Computed values

interstitial H in amorphous In-Ga-Zn oxide (In:Ga:Zn = 4:2:3), charge +1, as a hydroxyl whose O is bonded to Zn at 1.98 Å, Zn at 2.05 Å, Zn at 2.06 Å, with the next O 1.78 Å from H / r²SCAN (remark: a learned potential made the glass; this method's wavenumbers just missed their lab check) / O-H stretching vibration wavenumber without anharmonic correction: 3235 cm^-1 / oxygen–hydrogen bond length: 0.989 Å / Bader charge of the hydrogen atom: 0.61 e
H interstitial in an amorphous In-Zn mixed oxide (In:Zn = 1:3 by moles of metal), charge state +1, H forms a hydroxyl on an O with two Zn neighbours (1.95, 2.11 Å) and one In (2.19 Å), nearest other O 1.45 Å from H / r²SCAN (remark: a learned potential made the glass; this method's wavenumbers just missed their lab check) / O-H stretching vibration wavenumber without anharmonic correction: 2305 cm^-1 / oxygen–hydrogen bond length: 1.039 Å / Bader charge of the hydrogen atom: 0.63 e
H interstitial in an amorphous Ga-Zn mixed oxide (Ga:Zn = 1:1 by moles of metal), in charge state -1, bonded as H–O(Ga)(Zn)2 with O–Ga 1.91 Å and O–Zn 2.03, 2.12 Å, next O 1.59 Å from H / r²SCAN (remark: a learned potential made the glass; this method's wavenumbers just missed their lab check) / O-H stretching vibration wavenumber without anharmonic correction: 2562 cm^-1 / oxygen–hydrogen bond length: 1.027 Å / Bader charge of the hydrogen atom: 0.64 e
interstitial H in amorphous In-Ga-Zn-O with an In:Ga:Zn atomic ratio of 5:1:6, charge state -1, H forms a hydroxyl on an O with two Zn neighbours (2.02, 2.04 Å) and one In (2.42 Å), nearest other O 1.87 Å from H / r²SCAN (remark: a learned potential made the glass; this method's wavenumbers just missed their lab check) / O-H stretching vibration wavenumber without anharmonic correction: 3409 cm^-1 / oxygen–hydrogen bond length: 0.981 Å / Bader charge of the hydrogen atom: 0.59 e
interstitial H in amorphous In-Ga-Zn-O with an In:Ga:Zn atomic ratio of 2:3:1, q = +1, O–H configuration, O bonds to Ga/In/Zn of 1.91/2.25/2.45 Å, second-shortest H–O distance 1.8 Å / r²SCAN (remark: a learned potential made the glass; this method's wavenumbers just missed their lab check) / O-H stretching vibration wavenumber without anharmonic correction: 3368 cm^-1 / oxygen–hydrogen bond length: 0.982 Å / Bader charge of the hydrogen atom: 0.61 e
interstitial H in amorphous In-Ga-Zn-O with an In:Ga:Zn atomic ratio of 1:3:6, charge state +1, H forms a hydroxyl on an O with two Zn neighbours (2.01, 2.01 Å) and one Ga (2.03 Å), nearest other O 1.65 Å from H / r²SCAN (remark: a learned potential made the glass; this method's wavenumbers just missed their lab check) / O-H stretching vibration wavenumber without anharmonic correction: 3087 cm^-1 / oxygen–hydrogen bond length: 0.996 Å / Bader charge of the hydrogen atom: 0.62 e
H interstitial in an amorphous In-Ga mixed oxide (In:Ga = 1:5 by moles of metal), q = +1, H attached to an O that binds Ga at 1.87 Å and 1.92 Å, with the second-nearest O 1.79 Å from H / r²SCAN (remark: a learned potential made the glass; this method's wavenumbers just missed their lab check) / O-H stretching vibration wavenumber without anharmonic correction: 3320 cm^-1 / oxygen–hydrogen bond length: 0.984 Å / Bader charge of the hydrogen atom: 0.64 e
H interstitial in an amorphous Ga-Zn mixed oxide (Ga:Zn = 1:2 by moles of metal), q = -1, H attached to an O that binds Zn at 1.88 Å and 1.90 Å, with the second-nearest O 1.97 Å from H / r²SCAN (remark: a learned potential made the glass; this method's wavenumbers just missed their lab check) / O-H stretching vibration wavenumber without anharmonic correction: 3542 cm^-1 / oxygen–hydrogen bond length: 0.973 Å / Bader charge of the hydrogen atom: 0.59 e
interstitial H in amorphous In-Ga-Zn-O with an In:Ga:Zn atomic ratio of 2:1:2, in charge state +1, bonded as H–O(Zn)(In)2 with O–Zn 2.07 Å and O–In 2.27, 2.37 Å, next O 2.46 Å from H / r²SCAN (remark: a learned potential made the glass; this method's wavenumbers just missed their lab check) / O-H stretching vibration wavenumber without anharmonic correction: 3684 cm^-1 / oxygen–hydrogen bond length: 0.970 Å / Bader charge of the hydrogen atom: 0.57 e
hydrogen interstitial (H_i) in amorphous InGaZnO4, charge state -1, hydroxyl group, O–Zn bonds 2.08 and 2.26 Å, O–In bond 2.22 Å, nearest H···O contact 2.47 Å / r²SCAN (remark: a learned potential made the glass; this method's wavenumbers just missed their lab check) / O-H stretching vibration wavenumber without anharmonic correction: 3696 cm^-1 / oxygen–hydrogen bond length: 0.969 Å / Bader charge of the hydrogen atom: 0.56 e
interstitial H in amorphous Ga-Zn oxide (Ga:Zn = 5:1), charge -1, as a hydroxyl whose O is bonded to Ga at 1.89 Å, Ga at 2.10 Å, with the next O 2.25 Å from H / r²SCAN (remark: a learned potential made the glass; this method's wavenumbers just missed their lab check) / O-H stretching vibration wavenumber without anharmonic correction: 3727 cm^-1 / oxygen–hydrogen bond length: 0.967 Å / Bader charge of the hydrogen atom: 0.59 e
interstitial H in amorphous In-Zn oxide (In:Zn = 1:1), charge -1, as a hydroxyl whose O is bonded to In at 2.20 Å, In at 2.22 Å, In at 2.37 Å, with the next O 1.58 Å from H / r²SCAN (remark: a learned potential made the glass; this method's wavenumbers just missed their lab check) / O-H stretching vibration wavenumber without anharmonic correction: 2617 cm^-1 / oxygen–hydrogen bond length: 1.020 Å / Bader charge of the hydrogen atom: 0.62 e
interstitial H in amorphous In-Ga-Zn-O with an In:Ga:Zn atomic ratio of 3:2:1, in charge state -1, bonded as H–O(Zn)(In)2 with O–Zn 2.00 Å and O–In 2.26, 2.34 Å, next O 1.83 Å from H / r²SCAN (remark: a learned potential made the glass; this method's wavenumbers just missed their lab check) / O-H stretching vibration wavenumber without anharmonic correction: 3443 cm^-1 / oxygen–hydrogen bond length: 0.980 Å / Bader charge of the hydrogen atom: 0.59 e
interstitial H in amorphous In-Ga-Zn-O with an In:Ga:Zn atomic ratio of 2:2:1, in charge state +1, bonded as H–O(Zn)(In)2 with O–Zn 1.99 Å and O–In 2.20, 2.44 Å, next O 1.52 Å from H / r²SCAN (remark: a learned potential made the glass; this method's wavenumbers just missed their lab check) / O-H stretching vibration wavenumber without anharmonic correction: 2693 cm^-1 / oxygen–hydrogen bond length: 1.018 Å / Bader charge of the hydrogen atom: 0.63 e
interstitial H in amorphous In-Ga-Zn oxide (In:Ga:Zn = 1:3:2), charge +1, as a hydroxyl whose O is bonded to Ga at 1.91 Å, Zn at 2.07 Å, with the next O 2.04 Å from H / r²SCAN (remark: a learned potential made the glass; this method's wavenumbers just missed their lab check) / O-H stretching vibration wavenumber without anharmonic correction: 3616 cm^-1 / oxygen–hydrogen bond length: 0.971 Å / Bader charge of the hydrogen atom: 0.57 e
interstitial H in amorphous In-Ga-Zn-O with an In:Ga:Zn atomic ratio of 4:1:1, q = +1, H attached to an O that binds In at 2.15 Å and 2.25 Å, with the second-nearest O 2.16 Å from H / r²SCAN (remark: a learned potential made the glass; this method's wavenumbers just missed their lab check) / O-H stretching vibration wavenumber without anharmonic correction: 3562 cm^-1 / oxygen–hydrogen bond length: 0.975 Å / Bader charge of the hydrogen atom: 0.58 e